Calculated properties

A surface Mo atom (bonded to 10 Mo, and to B and Cl of the adsorbate; level with the adsorbate-free surface's top heavy atom; one of 2 alike) beside the adsorbed product of the step BCl3 → BCl2* + Cl* on clean Mo(110) (adsorption density 0.89 nm⁻²) was studied in PBEsol ΔSCF on r²SCAN+rVV10 geometries (remark: its lab check passed, but had no case like this; the product may have lower forms), where its Mo 3d5/2 core-level binding energy relative to E_F (calibrated against one experimental peak) equals 227.75 eV and its E_B(Mo 3d5/2) − E_B(substrate Mo 3d5/2) equals -0.14 eV.

A Mo atom (bonded to 6 C) of intact adsorbed Mo(CO)6 on clean monoclinic HfO2(-111) surface (adsorption density 0.76 nm⁻²) was studied in PBEsol ΔSCF on r²SCAN+rVV10 geometries (remark: its lab check passed, but had no case like this; its calibration, in a metal, may not carry over; less sure for a transition metal in a compound), where its Mo 3d5/2 BE (vs. E_vac of the adsorbate-free surface, one-point calibration to experiment) equals 233.05 eV.

A Mo atom (bonded to 2 O at 2.06 to 2.15 Å and 6 Mo at 2.51 to 3.19 Å; in the electrode's outer plane) in a stack of Mo(110)–amorphous Al2O3–Mo(110) junction with O added at an areal density of 6.2 nm⁻² was studied in LAK ΔSCF on r²SCAN geometries (remark: atoms' shifts narrowly missed their lab check; one small model of the interface; the stack has a lower, rebuilt form), where its Mo 3d5/2 core-level binding energy referenced to E_F and calibrated against one experimental peak equals 228.46 eV and its Mo 3d binding energy shift relative to the average peak position in the electrode interior equals 0.34 eV.

Within PBEsol ΔSCF on r²SCAN+rVV10 geometries, a Mo atom (bonded to 5 Cl, and to 3 Ir of the surface) of intact adsorbed MoCl5 on bare Ir(111) (coverage 0.98 per nm²) (remark: its lab check passed, but had no case like this; may be in another magnetic state; its calibration, in a metal, may not carry over; less sure for a transition metal in a compound) is found to have a Mo 3d5/2 core-level binding energy relative to E_F (calibrated against one experimental peak) of 228.63 eV.

A Mo atom (in Cl2HMoOS; bonded to O, 2 Cl and S, and to O of the surface) of the adsorbed product of the step O-MoOCl3* + H2S → O-MoOCl2(SH)* + HCl (earlier: MoOCl4 binds at O-H and loses Cl as HCl) on α-cristobalite SiO2(101) slab with single (Q3) silanols at a coverage of 4.9 nm⁻² (adsorption density 0.61 nm⁻²) was studied in r²SCAN ΔSCF on r²SCAN+rVV10 geometries (remark: its lab check passed, but had no case like this; its calibration, in a metal, may not carry over; the product may have lower forms; less sure, as electrons probably drifted into a level that the hole pulls down; functionals disagree widely; less sure for a transition metal in a compound), where its Mo 3d5/2 BE (vs. E_vac of the adsorbate-free surface, one-point calibration to experiment) equals 238.97 eV.

A Mo atom (in ClMoO2; bonded to 2 O and Cl, and to 2 O of the surface) of reacted MoO2Cl2 (split into ClMoO2 (on O and Y) and Cl (on Y)) on clean bixbyite Y2O3(111) surface (adsorption density 0.52 nm⁻²) was studied in r²SCAN ΔSCF on r²SCAN+rVV10 geometries (remark: its lab check passed, but had no case like this; its calibration, in a metal, may not carry over; other products may be lower; less sure, as electrons probably drifted into a level that the hole pulls down; functionals disagree widely; less sure for a transition metal in a compound), where its Mo 3d5/2 BE (vs. E_vac of the adsorbate-free surface, one-point calibration to experiment) equals 236.73 eV.

Within PBEsol ΔSCF on r²SCAN+rVV10 geometries, a Mo atom (in Cl2Mo; bonded to 2 Cl, and to 4 W of the surface) of reacted MoCl5 (split into Cl2Mo (on W) and 3 × Cl (on W)) on clean W(110) (adsorption density 0.88 nm⁻²) (remark: its lab check passed, but had no case like this; its calibration, in a metal, may not carry over; other products may be lower; less sure for a transition metal in a compound) is found to have a Mo 3d5/2 core-level binding energy relative to E_F (calibrated against one experimental peak) of 227.55 eV.

Within HSE06 ΔSCF on r²SCAN+rVV10 geometries, a Mo atom (in F4H3MoN2; bonded to 4 F and N, and to N of the surface) of the adsorbed product of the step N-MoF5* + N2H4 → N-MoF4(NHNH2)* + HF (earlier: MoF6 binds at N-H and loses F as HF) on β-Si3N4(0001) with 6.0 NH2 and 6.0 NH per nm² (coverage 0.67 per nm²) (remark: its lab check passed, but had no case like this; its calibration, in a metal, may not carry over; the product may have lower forms; less sure, as electrons probably drifted into a level that the hole pulls down; functionals disagree widely; less sure for a transition metal in a compound) is found to have a Mo 3d5/2 BE (vs. E_vac of the adsorbate-free surface, one-point calibration to experiment) of 235.97 eV.